Simulation summary

* isolated slab with 3 metal-atom layers built from bulk antipolar Pbca Hf$_{0.5}$Zr$_{0.5}$O$_{2}$ in the (201) orientation, indexed on a 10.0 × 5.2 × 5.1 Å cell, Hf and Zr in alternate planes, bare: LDA on r2SCAN+rVV10 geometries (remark: not checked against measurements) energy of the parent bulk crystal relative to the bulk monoclinic (P21/c) phase 26.8 meV per cation
* free-standing (110) slab of tetragonal (P42/nmc) HfO$_{2}$ with 6 cation layers, indexed on a 3.6 × 3.6 × 5.2 Å cell, with 1 H2O taken up on each face per 26 Å² cell: HSE06 on r2SCAN+rVV10 geometries (remark: not checked against measurements) energy of the parent bulk crystal relative to the bulk monoclinic (P21/c) phase 154.7 meV per cation
* isolated slab with 4 metal-atom layers built from bulk ferroelectric Pca21 ZrO$_{2}$ in the (001) orientation, polar axis c, in-plane lattice relaxed, with areas as cut, bare, faces named by its polarization as cut: PBEsol on r2SCAN+rVV10 geometries (remark: not checked against measurements) energy of the parent bulk crystal relative to the bulk monoclinic (P21/c) phase 52.3 meV per cation